First-principles data

Task: estimate the LAK + Boltzmann transport with a constant relaxation time result for SrHg₃ (space group No. 194) (cell and coordinates from the r²SCAN meta-GGA) (remark: the same calculation in r2SCAN missed its lab check on Hall coefficients for a constant mean free path; a component's sign depends on the scattering that is assumed).
Answer: ordinary low-field Hall coefficient RH for B ∥ a at 295 K (negative for electrons) -2.66 ×10⁻¹⁰ m³/C, ordinary part of the weak-field Hall coefficient at 295 K for H//c (RH < 0 if electron-like) 0.629 ×10⁻¹⁰ m³/C and direction-averaged initial slope dρ_H/dB of the ordinary Hall resistivity at 295 K (negative if electron-like) -1.56 ×10⁻¹⁰ m³/C

Task: estimate the PBEsol + Boltzmann transport with a constant relaxation time result for γ-ZrH (space group No. 131) (cell and coordinates from the r²SCAN meta-GGA) (remark: the same calculation in r2SCAN missed its lab check on Hall coefficients for a constant mean free path; the mean Hall coefficient's sign depends on the scattering that is assumed; so anisotropic that a polycrystal's value can lie far from the mean).
Answer: ordinary low-field Hall coefficient RH for B ∥ a at 295 K (negative for electrons) -1.28 ×10⁻¹⁰ m³/C, ordinary part of the weak-field Hall coefficient at 295 K for H//c (RH < 0 if electron-like) 0.541 ×10⁻¹⁰ m³/C and direction-averaged initial slope dρ_H/dB of the ordinary Hall resistivity at 295 K (negative if electron-like) -0.673 ×10⁻¹⁰ m³/C

Q: What does r²SCAN + Boltzmann transport with a constant relaxation time give for La₃Ni₃Zn (space group No. 63) (structure optimized with r2SCAN, axes chosen so that c > b > a) (remark: this method missed its lab check on Hall coefficients for a constant mean free path; a component's sign depends on the scattering that is assumed)?
A: The ordinary low-field Hall coefficient RH for B ∥ a at 295 K (negative for electrons) is -4.68 ×10⁻¹⁰ m³/C, the weak-field ordinary Hall coefficient at 295 K with the magnetic field along the b axis is -0.964 ×10⁻¹⁰ m³/C, the ordinary part of the weak-field Hall coefficient at 295 K for H//c (RH < 0 if electron-like) is -2.81 ×10⁻¹⁰ m³/C and the direction-averaged initial slope dρ_H/dB of the ordinary Hall resistivity at 295 K (negative if electron-like) is -2.82 ×10⁻¹⁰ m³/C.

Q: What does PBEsol + Boltzmann transport with a constant mean free path give for Ni3Sn-type Mg₀.₇₅Cd₀.₂₅ (cell and coordinates from the r²SCAN meta-GGA) (remark: the same calculation in r2SCAN missed its lab check)?
A: The ordinary low-field Hall coefficient RH for B ∥ a at 295 K (negative for electrons) is 1.52 ×10⁻¹⁰ m³/C, the ordinary part of the weak-field Hall coefficient at 295 K for H//c (RH < 0 if electron-like) is 2.26 ×10⁻¹⁰ m³/C and the direction-averaged initial slope dρ_H/dB of the ordinary Hall resistivity at 295 K (negative if electron-like) is 1.77 ×10⁻¹⁰ m³/C.

Task: estimate the r²SCAN + Boltzmann transport with a constant relaxation time result for ScPdSn (space group P-62c) (r2SCAN structure) (remark: this method missed its lab check on Hall coefficients for a constant mean free path; a component's sign depends on the scattering that is assumed; so anisotropic that a polycrystal's value can lie far from the mean).
Answer: ordinary low-field Hall coefficient RH for B ∥ a at 295 K (negative for electrons) -3.15 ×10⁻¹⁰ m³/C, ordinary part of the weak-field Hall coefficient at 295 K for H//c (RH < 0 if electron-like) 7.53 ×10⁻¹⁰ m³/C and direction-averaged initial slope dρ_H/dB of the ordinary Hall resistivity at 295 K (negative if electron-like) 0.410 ×10⁻¹⁰ m³/C

Task: estimate the HSE06 + Boltzmann transport with a constant mean free path result for Y₃Ge₄ (space group No. 63) (structure optimized with r2SCAN, axes chosen so that c > b > a) (remark: the same calculation in r2SCAN missed its lab check).
Answer: ordinary low-field Hall coefficient RH for B ∥ a at 295 K (negative for electrons) 2.03 ×10⁻¹⁰ m³/C, weak-field ordinary Hall coefficient at 295 K with the magnetic field along the b axis 11.6 ×10⁻¹⁰ m³/C, ordinary part of the weak-field Hall coefficient at 295 K for H//c (RH < 0 if electron-like) 6.87 ×10⁻¹⁰ m³/C and direction-averaged initial slope dρ_H/dB of the ordinary Hall resistivity at 295 K (negative if electron-like) 6.84 ×10⁻¹⁰ m³/C

Q: What does PBEsol + Boltzmann transport with a constant mean free path give for BiPtSe (space group No. 198) (cell and coordinates from the r²SCAN meta-GGA) (remark: the same calculation in r2SCAN missed its lab check; the mean Hall coefficient's sign depends on the scattering that is assumed)?
A: The normal Hall coefficient at 295 K (low field, negative for n-type conduction) is 2.01 ×10⁻¹⁰ m³/C.

Task: estimate the r²SCAN + Boltzmann transport with a constant mean free path result for Zr₅Sb₃S (space group No. 193) (cell and coordinates from the r²SCAN meta-GGA) (remark: this method missed its lab check; a component's sign depends on the scattering that is assumed; so anisotropic that a polycrystal's value can lie far from the mean).
Answer: ordinary low-field Hall coefficient RH for B ∥ a at 295 K (negative for electrons) 2.89 ×10⁻¹⁰ m³/C, ordinary part of the weak-field Hall coefficient at 295 K for H//c (RH < 0 if electron-like) 15.1 ×10⁻¹⁰ m³/C and direction-averaged initial slope dρ_H/dB of the ordinary Hall resistivity at 295 K (negative if electron-like) 6.97 ×10⁻¹⁰ m³/C

Q: What does r²SCAN with spin–orbit coupling + Boltzmann transport with a constant mean free path give for β-ZrSi (space group Cmcm) (r2SCAN structure, axes c < a < b) (remark: the same calculation in r2SCAN missed its lab check; a component's sign depends on the scattering that is assumed)?
A: The ordinary low-field Hall coefficient RH for B ∥ a at 295 K (negative for electrons) is -12.4 ×10⁻¹⁰ m³/C, the weak-field ordinary Hall coefficient at 295 K with the magnetic field along the b axis is -0.187 ×10⁻¹⁰ m³/C, the ordinary part of the weak-field Hall coefficient at 295 K for H//c (RH < 0 if electron-like) is -18.3 ×10⁻¹⁰ m³/C and the direction-averaged initial slope dρ_H/dB of the ordinary Hall resistivity at 295 K (negative if electron-like) is -10.3 ×10⁻¹⁰ m³/C.

Task: estimate the HSE06 + Boltzmann transport with a constant mean free path result for Y5Si3C (space group P63/mcm) (r2SCAN structure) (remark: the same calculation in r2SCAN missed its lab check; so anisotropic that a polycrystal's value can lie far from the mean).
Answer: ordinary low-field Hall coefficient RH for B ∥ a at 295 K (negative for electrons) 10.7 ×10⁻¹⁰ m³/C, ordinary part of the weak-field Hall coefficient at 295 K for H//c (RH < 0 if electron-like) -24.9 ×10⁻¹⁰ m³/C and direction-averaged initial slope dρ_H/dB of the ordinary Hall resistivity at 295 K (negative if electron-like) -1.19 ×10⁻¹⁰ m³/C

Task: estimate the LAK + Boltzmann transport with a constant mean free path result for LaNiSi₂ (space group No. 63) (r²SCAN meta-GGA geometry, axes labelled b, a, c from longest to shortest) (remark: the same calculation in r2SCAN missed its lab check; so anisotropic that a polycrystal's value can lie far from the mean).
Answer: ordinary low-field Hall coefficient RH for B ∥ a at 295 K (negative for electrons) 3.44 ×10⁻¹⁰ m³/C, weak-field ordinary Hall coefficient at 295 K with the magnetic field along the b axis 0.482 ×10⁻¹⁰ m³/C, ordinary part of the weak-field Hall coefficient at 295 K for H//c (RH < 0 if electron-like) 1.77 ×10⁻¹⁰ m³/C and direction-averaged initial slope dρ_H/dB of the ordinary Hall resistivity at 295 K (negative if electron-like) 1.90 ×10⁻¹⁰ m³/C

Q: What does HSE06 + Boltzmann transport with a constant relaxation time give for ScIr₃Si₇ (space group No. 167) (cell and coordinates from the r²SCAN meta-GGA) (remark: the same calculation in r2SCAN missed its lab check on Hall coefficients for a constant mean free path; its Fermi surface is small, so slight doping could change this greatly; the mean Hall coefficient's sign depends on the scattering that is assumed)?
A: The ordinary low-field Hall coefficient RH for B ∥ a at 295 K (negative for electrons) is 2450 ×10⁻¹⁰ m³/C, the ordinary part of the weak-field Hall coefficient at 295 K for H//c (RH < 0 if electron-like) is 880 ×10⁻¹⁰ m³/C and the direction-averaged initial slope dρ_H/dB of the ordinary Hall resistivity at 295 K (negative if electron-like) is 1930 ×10⁻¹⁰ m³/C.

Task: estimate the r²SCAN with spin–orbit coupling + Boltzmann transport with a constant mean free path result for β-RhBi₂ (structure optimized with r2SCAN, axes chosen so that c > b > a) (remark: the same calculation in r2SCAN missed its lab check; without dispersion, so weakly bound layers or chains may lie too far apart; a component's sign depends on the scattering that is assumed).
Answer: direction-averaged initial slope dρ_H/dB of the ordinary Hall resistivity at 295 K (negative if electron-like) 43.8 ×10⁻¹⁰ m³/C

Q: What does RPBE + Boltzmann transport with electron-phonon scattering give for LaRh (space group No. 63) (setting with a shortest and b longest) (remark: the same calculation in r2SCAN missed its lab check on Hall coefficients for a constant mean free path)?
A: The ordinary low-field Hall coefficient RH for B ∥ a at 295 K (negative for electrons) is -5.24 ×10⁻¹⁰ m³/C, the weak-field ordinary Hall coefficient at 295 K with the magnetic field along the b axis is 9.49 ×10⁻¹⁰ m³/C, the ordinary part of the weak-field Hall coefficient at 295 K for H//c (RH < 0 if electron-like) is -30.0 ×10⁻¹⁰ m³/C, the direction-averaged initial slope dρ_H/dB of the ordinary Hall resistivity at 295 K (negative if electron-like) is -8.60 ×10⁻¹⁰ m³/C and the phonon-limited Hall mobility at 295 K from direction-averaged transport coefficients is 29 cm2/V·s.

Task: estimate the PBEsol + Boltzmann transport with a constant relaxation time result for ScNi2Si2 (space group I4/mmm) (r2SCAN structure) (remark: the same calculation in r2SCAN missed its lab check on Hall coefficients for a constant mean free path).
Answer: ordinary low-field Hall coefficient RH for B ∥ a at 295 K (negative for electrons) 1.31 ×10⁻¹⁰ m³/C, ordinary part of the weak-field Hall coefficient at 295 K for H//c (RH < 0 if electron-like) -0.979 ×10⁻¹⁰ m³/C and direction-averaged initial slope dρ_H/dB of the ordinary Hall resistivity at 295 K (negative if electron-like) 0.547 ×10⁻¹⁰ m³/C

Q: What does HSE06 + Boltzmann transport with a constant relaxation time give for Zr₅GeSb₃ (space group No. 193) (cell and coordinates from the r²SCAN meta-GGA) (remark: the same calculation in r2SCAN missed its lab check on Hall coefficients for a constant mean free path)?
A: The ordinary low-field Hall coefficient RH for B ∥ a at 295 K (negative for electrons) is -23.1 ×10⁻¹⁰ m³/C, the ordinary part of the weak-field Hall coefficient at 295 K for H//c (RH < 0 if electron-like) is -11.6 ×10⁻¹⁰ m³/C and the direction-averaged initial slope dρ_H/dB of the ordinary Hall resistivity at 295 K (negative if electron-like) is -19.3 ×10⁻¹⁰ m³/C.